At the HSE06 on r2SCAN geometries level, an In atom (bonded to 5 O; 2.62 Å from the defect) at an O vacancy holding two H (charge +2; as one H on metal and a hydroxyl; the missing O was bonded to 1 In and 3 Zn; nearest metals Zn at 1.9 Å, Zn at 2.2 Å, In at 2.3 Å, Zn at 2.8 Å and Zn at 3.1 Å) in a-InZnO (In:Zn = 1:5) (remark: such values missed their lab check, which had only other elements; a learned potential made the glass) shows a quadrupole coupling C_Q of ¹¹⁵In of 210 MHz.
According to r2SCAN-D4//ωB97X-D3(BJ), the reaction InI₂(g) → InI(g) + I(g) (remark: not checked against measurements) has a bond dissociation energy at 0 K of 1.18 eV.
According to HSE06 on r2SCAN+rVV10 geometries, Y/Nb-codoped HfO₂ in the antipolar Pbca phase, 12.5 cation% Y and 12.5 cation% Nb (stress-free, Hf₂₄Y₄Nb₄O₆₄ SQS supercell, one configuration) (remark: not checked against measurements) has a theoretical band gap (counting any defect levels) of 4.43 eV.
According to r2SCAN, an O atom (bonded to 2 In and 1 Zn; 3.41 Å from the defect) at interstitial H (charge -1; as H on metal; nearest metals Zn at 1.6 Å, In at 2.3 Å, In at 2.5 Å, Zn at 2.8 Å and In at 3.1 Å) in amorphous In-Zn oxide (In:Zn = 1:2) (remark: not checked against measurements; a learned potential made the glass; the structure isn't a minimum in HSE06; usually not the lowest form at this charge; includes a lasting rearrangement of the glass; without the cell's charged background, about 0.2 eV higher per unit of positive charge; with the core hole its sign may differ) has an initial-state O 1s binding-energy shift (relative to its element's mean in the defect-free film) of -0.31 eV and an initial-state O 1s binding-energy shift (relative to the same atom without the defect) of 0.14 eV.
At the HSE06 level, an interstitial H atom (Hᵢ) in alpha-quartz SiO₂ [#154] (charge 0, spin 1/2, about C2 symmetry, nucleus: O with 2 Si at 1.61 to 1.62 Å, 2.42 Å from the atom with the most spin, mean of 2 alike) (remark: this charge is never the stable one) shows a principal ¹⁷O hyperfine value (smallest in size) of -4.40 MHz, a principal ¹⁷O hyperfine value (middle in size) of -4.44 MHz, a principal ¹⁷O hyperfine value (largest in size) of -18.7 MHz and a core-polarization part of the isotropic ¹⁷O hyperfine coupling of 3.48 MHz.
According to r2SCAN+rVV10 + spin-orbit coupling, Sn on Te's site in free-standing monolayer 2H-MoTe2 (remark: such values missed their lab check) has a transition level above valence band (+1/0) of -0.20 eV, a transition level below conduction band (+1/0) of 1.23 eV, a transition level relative to the vacuum level (+1/0) of -5.14 eV, a transition level above valence band (0/-1) of 0.62 eV, a transition level below conduction band (0/-1) of 0.42 eV and a transition level relative to the vacuum level (0/-1) of -4.33 eV.
According to HSE06, Ga on Hf's site in HfZrO4 [Pc] (polar orthorhombic phase, Hf and Zr in alternate (001) planes, charge 0, spin 1/2, about C1 symmetry, nucleus: Zr with 7 O at 2.01 to 2.36 Å, 2.36 Å from the atom with the most spin) (remark: a lower, rearranged state exists; the isotropic part is numerically unsure by about 3 MHz; the isotropic part lacks core polarization) has a principal ⁹¹Zr hyperfine value (smallest in size) of 5.75 MHz, a principal ⁹¹Zr hyperfine value (middle in size) of 6.24 MHz and a principal ⁹¹Zr hyperfine value (largest in size) of 6.73 MHz.
According to HSE06 on r2SCAN+rVV10 geometries, In/Cl co-substituted TiO₂ (α-PbO₂ type, 8 f.u., 2 In replacing Ti and 2 Cl replacing O) (relaxed to zero stress, lowest-energy configuration sampled) (remark: the same calculation in r2SCAN+rVV10 missed its lab check; the α-PbO2-type cell is partly reconstructed; these methods wrongly put other TiO2 phases below rutile; the α-PbO2-type cell's phonons weren't tested) has an energy relative to the rutile phase of 9.6 meV per formula unit.
At the RPBE ΔSCF on r2SCAN+rVV10 geometries level, an O atom (in ClMoO2; bonded to Mo, and to W of the surface; one of 2 alike) of reacted MoO2Cl2 (split into ClMoO2 (on W) and Cl (on W)) on bare W(110) slab (θ = 0.88 nm⁻²) (remark: not checked against measurements; other products may be lower) shows a core-level O 1s binding-energy shift (relative to O bonded to Mo in gaseous MoO2Cl2, after adding the adsorbate-free surface's work function) of -3.53 eV.
At the HSE06 on r2SCAN+rVV10 geometries level, zinc blende GaN co-doped with 12.5% Mg and 12.5% Si on the cation sites (stress-free, Ga₃₆Mg₆Si₆N₄₈ SQS supercell, one configuration) (remark: this method missed its lab check) shows a theoretical band gap (counting any defect levels) of 3.18 eV.
According to PBE0-D3(BJ), the gas-phase reaction BF3(PMe3) → BF3 + PMe3 (remark: this method missed its lab check) has a bond dissociation enthalpy at 298 K of 75.1 kJ/mol and a reaction entropy at 298 K and 1 bar of 153 J/(mol K).
According to LAK on r2SCAN geometries, an O atom (bonded to 2 In and 1 Ga; 3.17 Å from the defect) at interstitial H (charge -1; as H on metal; nearest metals In at 1.9 Å, In at 2.0 Å, In at 2.8 Å, In at 3.1 Å and In at 3.4 Å) in amorphous In-Ga-Zn oxide (In:Ga:Zn = 2:2:1) (remark: such values missed their lab check; a learned potential made the glass; usually not the lowest form at this charge) has a quadrupole coupling C_Q of ¹⁷O of 3.19 MHz.
According to r2SCAN+rVV10, a surface O atom (bonded to 2 H and Zn; donating 2 H bonds to O; 0.6 Å above the adsorbate-free surface's top heavy atom) beside reacted BCl3 (split into BCl (on O) and 2 × Cl (on Zn)) on hydroxylated wurtzite ZnO(0001), with 5.6 bridging OH per nm² (coverage 0.92 per nm²) (remark: the slab has an unscreened polarization field; other products may be lower) has a shortest bond length O-H of 0.98 Å, a longest bond length O-H of 0.99 Å, a bond length O-Zn of 2.05 Å and a shortest hydrogen-bond length from H to its acceptor (donated to O) of 1.74 Å.
According to optB88-vdW//r2SCAN+rVV10, the reaction Mo(MeCp)(CO)2(NO) → Mo(MeCp)(CO)2(NO)* (between the inhibitors; Mo(MeCp)(CO)2(NO) = dicarbonyl(methylcyclopentadienyl)(nitrosyl)molybdenum) at a full inhibitor layer of (dimethylamino)trimethylsilane (bound by SiMe3(NMe2) → SiC5H14N* + ½ H2; 2.0 per nm²) on Mo(110) (clean surface) (supercell area of 1.54 nm²) (remark: not checked against measurements; the inhibitors move aside, over an unknown barrier) has a reaction energy (from the separated reactants to the adsorbed products) of -5.03 eV.
At the HSE06 level, wurtzite GaN with Zn on 25% of the cation sites and Zr on 25% of the cation sites (stress-free, one quasi-random Ga24Zn12Zr12N48 cell, single domain) (remark: not checked against measurements) shows an elastic constant C11 of 266 GPa, an elastic constant C12 of 132 GPa, an elastic constant C13 of 115 GPa, an elastic constant C33 of 203 GPa and an elastic constant C44 of 74 GPa.
At the LDA level, a rutile TiO₂ supercell (8 formula units) containing 2 interstitial H plus 1 Ba substituting for Ti (lowest-energy ordering found, stress-free Cm structure, ideal rutile setting with a ≤ b, clamped single-domain response at 0 K) (remark: the same calculation in r2SCAN+rVV10 missed its lab check; the rutile cell is partly reconstructed; undoped rutile TiO2 comes out much too soft) shows a lowest principal static permittivity of 14.0, a middle principal static permittivity of 31.0 and a highest principal static permittivity of 50.2.